Task: estimate the DFT (r2SCAN) result for an extra B atom in amorphous MoN (in one cell, at the most stable site, with nearby atoms N 1.42, N 1.44, N 1.48, Mo 2.41, Mo 2.55, Mo 2.66 Å away) (remark: a learned potential made the glass).
Answer: boron vibrational wavenumber in the fixed host (lowest of three modes) 469 cm⁻¹, second-highest of the three vibrational frequencies of B in the frozen host 861 cm⁻¹ and highest of the three B vibrational frequencies with host atoms fixed 1089 cm⁻¹

Task: estimate the rev-vdW-DF2 result for subsurface interstitial B under the Al/Sc-terminated Al3Sc(111) surface (1.1 B atoms/nm², most stable site 2.15 to 4.3 Å deep) (remark: a host atom moved far off its site).
Answer: ν_min(B) (lowest of 3 modes, fixed host) 282 cm⁻¹, B vibrational frequency (second highest of three modes, frozen lattice) 312 cm⁻¹ and highest of the three vibrational frequencies of B (host atoms fixed) 513 cm⁻¹

Q: What does rev-vdW-DF2 give for B absorbed interstitially just under the (110) surface of Mo (B: 1.8 at./nm², strongest-binding site 2.15–4.3 Å deep)?
A: The ν_min(B) (lowest of 3 modes, fixed host) is 566 cm⁻¹, the B vibrational frequency (second highest of three modes, frozen lattice) is 588 cm⁻¹ and the highest of the three vibrational frequencies of B (host atoms fixed) is 890 cm⁻¹.

Q: What does DFT (r2SCAN) give for an excess boron atom in a-Ta2N (in one cell, at the most stable site, with nearby atoms Ta 2.30, Ta 2.33, Ta 2.36, Ta 2.43, Ta 2.44, Ta 2.47, Ta 2.49 Å away) (remark: a learned potential made the glass)?
A: The boron vibrational wavenumber in the fixed host (lowest of three modes) is 436 cm⁻¹, the second-highest of the three vibrational frequencies of B in the frozen host is 507 cm⁻¹ and the highest of the three B vibrational frequencies with host atoms fixed is 615 cm⁻¹.

Task: estimate the rev-vdW-DF2 result for the transition state for diffusion of B into the Al-terminated Al3Ta(110) surface (1.4 B atoms/nm², between its most stable site up to 2.15 Å deep and that 2.15 to 5 Å deep).
Answer: wavenumber ν̃ of the lower of two localised B modes across the path in a static lattice 496 cm⁻¹ and frozen-host vibration frequency of the boron atom for the harder of its two modes transverse to the path 804 cm⁻¹

Task: estimate the rev-vdW-DF2 result for atomic B on the Si-terminated CoSi2(111) surface (2.0 B atoms/nm², most stable site).
Answer: ν_min(B) (lowest of 3 modes, fixed host) 314 cm⁻¹, B vibrational frequency (second highest of three modes, frozen lattice) 322 cm⁻¹ and highest of the three vibrational frequencies of B (host atoms fixed) 560 cm⁻¹

Task: estimate the rev-vdW-DF2 result for the transition state for diffusion of B into the ferromagnetic Co(0001) surface (B at 2.1 at./nm², between its strongest binding sites on the surface and within 2.15 Å below it).
Answer: wavenumber ν̃ of the lower of two localised B modes across the path in a static lattice 697 cm⁻¹ and frozen-host vibration frequency of the boron atom for the harder of its two modes transverse to the path 701 cm⁻¹

Q: What does rev-vdW-DF2 give for subsurface B_i in TiSi2(111) (C54 phase, Si termination) (axes a < b < c, 1.5 B atoms/nm², most stable site up to 2.15 Å deep) (remark: the clean surface is partly reconstructed)?
A: The ν_min(B) (lowest of 3 modes, fixed host) is 423 cm⁻¹, the B vibrational frequency (second highest of three modes, frozen lattice) is 478 cm⁻¹ and the highest of the three vibrational frequencies of B (host atoms fixed) is 628 cm⁻¹.

Q: What does rev-vdW-DF2 give for B absorbed interstitially just under the (0001) surface of Ru (B: 1.7 at./nm², strongest-binding site 2.15–4.3 Å deep)?
A: The ν_min(B) (lowest of 3 modes, fixed host) is 646 cm⁻¹, the B vibrational frequency (second highest of three modes, frozen lattice) is 699 cm⁻¹ and the highest of the three vibrational frequencies of B (host atoms fixed) is 700 cm⁻¹.